Compound & Symmetry & System & Method & Remark & Result & experiment \\
\hline
WRh5Al4 & P4/mmm & - & SevenNet-l3i5 (machine-learned potential) & without LO-TO splitting & top optical phonon 370 cm⁻¹ & - \\
CrVO4-type gallium(III) phosphate & - & - & PBEsol & without LO-TO splitting & top optical phonon 1143 cm⁻¹ & - \\
MnZnSi & I4/mmm & - & PBEsol & doubtful: the cell is unstable against strain in DFT & elastic constant C11 196.9 GPa; elastic constant C12 150.2 GPa; elastic constant C13 62.44 GPa; elastic constant C33 206.5 GPa; elastic constant C44 -90.01 GPa & - \\
LiPtTi$_{4}$ & P4/mmm & - & rev-vdW-DF2 & - & density of states within about 0.2 eV of the Fermi level 0.578 states/eV per atom & - \\
inverse Heusler NiFe$_{2}$Si & - & - & vdW-DF & - & volume 11.9 Å³ per atom & - \\
Pb$_{2}$SnSSe$_{2}$ & P-3m1 & - & PBEsol & - & energy of formation -0.51 eV per atom & - \\
NiRhIrZr & Pmmm & - & SevenNet-l3i5 (machine-learned potential) & without LO-TO splitting & top optical phonon 237 cm⁻¹ & - \\
cristobalite-type aluminium orthophosphate & I-4 & +2.25% [100] uniaxial strain & N12-SX & - & calculated band gap 7.60 eV & unstrained AlPO4 (phase not stated): optical gap 8.1 eV \\